Crystal	Case	Functional	Remark	Result
freestanding (010)-oriented monoclinic ZrO₂ (P21/c) thin film with a thickness of 6 cation layers	1 O per face in a 27 Å² surface unit cell, each replaced with 2 Cl	r²SCAN+rVV10	not checked against measurements	surface formation energy (mean of both faces, relative to the crystal and free HCl and H2O at 0 K) 1.1 J/m²; E_rel w.r.t. bulk monoclinic P21/c, HCl(g) and H₂O(g) at 0 K 318.2 meV per cation; reaction energy relative to the bare film per O replaced by 2 Cl, consuming HCl and releasing H₂O (negative if favorable) -0.770 eV; vacuum-level difference ΔE_vac between the two sides (absolute value) 0.00 eV; ionisation energy change ΔIE from the bare film (bulk band-edge reference, two-face average) 0.50 eV
polar o-phase (Pca21) HfO₂ (010) film with 6 layers of metal ions and vacuum on both sides	c as the polar axis, 2 surface oxygen exchanged one-for-one for NH on each side per 26 Å² cell	r²SCAN on r²SCAN+rVV10 geometries	not checked against measurements	surface formation energy (mean of both faces, relative to the crystal and free NH3 and H2O at 0 K) 3.2 J/m²; E_rel w.r.t. bulk monoclinic P21/c, NH₃(g) and H₂O(g) at 0 K 949.5 meV per cation; parent-crystal ΔE vs. bulk monoclinic (P21/c) 61.7 meV per cation; reaction energy relative to the bare film per O replaced by NH, with NH₃ consumed and H₂O released (negative if favorable) 0.955 eV